DFT results

DFT-r2SCAN gives monoclinic lead titanium oxide PbTi<sub>3</sub>O<sub>7</sub> (space group No. 11) an electronic permittivity by r2SCAN of 5.94.

DFT-r2SCAN predicts that Hg3C2H2 (space group I213) has an electronic permittivity by r2SCAN of 2.33.

DFT-r2SCAN gives monoclinic LiPO<sub>3</sub> (space group No. 9) an electronic permittivity by r2SCAN of 2.10.

DFT-r2SCAN gives double perovskite Sr<sub>2</sub>CdTeO<sub>6</sub> an electronic permittivity by r2SCAN of 3.85.

DFT-r2SCAN predicts that Al2SiO4F2 (space group Pnma) has an electronic permittivity by r2SCAN of 2.58.

DFT-r2SCAN predicts that hexagonal BaCa(CO<sub>3</sub>)<sub>2</sub> (space group No. 176) has an electronic permittivity by r2SCAN of 2.62.

DFT-r2SCAN gives NaBa2BiH2 (space group Pnma) an electronic permittivity by r2SCAN of 6.70.

DFT-r2SCAN predicts that β-Li<sub>3</sub>PS<sub>4</sub> has an electronic permittivity by r2SCAN of 3.80.

DFT-r2SCAN gives tetragonal strontium gallium selenide SrGa<sub>2</sub>Se<sub>4</sub> (space group No. 97) an electronic permittivity by r2SCAN of 5.89.

DFT-r2SCAN gives monoclinic cesium silver zinc phosphide Cs<sub>2</sub>Ag<sub>2</sub>ZnP<sub>2</sub> (space group No. 12) an electronic permittivity by r2SCAN of 4.46.

DFT-r2SCAN gives SrBiO2I (space group P21/m) an electronic permittivity by r2SCAN of 4.25.

DFT-r2SCAN predicts that anti-Ruddlesden-Popper Sr<sub>4</sub>Sb<sub>2</sub>O (space group No. 139) has an electronic permittivity by r2SCAN of 7.18.

DFT-r2SCAN predicts that cubic Pb<sub>2</sub>LuSbO<sub>6</sub> (space group No. 225) has an electronic permittivity by r2SCAN of 5.62.

DFT-r2SCAN predicts that cubic intermetallic Ba<sub>2</sub>AuBi (space group No. 225) has an electronic permittivity by r2SCAN of 17.37.

DFT-r2SCAN gives tetragonal zinc indium tin nitride ZnIn<sub>2</sub>SnN<sub>4</sub> (space group No. 121) an electronic permittivity by r2SCAN of 9.43.

DFT-r2SCAN gives cubic cesium nickel chloride Cs<sub>2</sub>NiCl<sub>6</sub> (space group No. 225) an electronic permittivity by r2SCAN of 3.65.